Simulation summary

Q: What does r2SCAN linear response give for Li7W5O16 in P1?
A: The Curie-Weiss temperature from linear response is -15 K.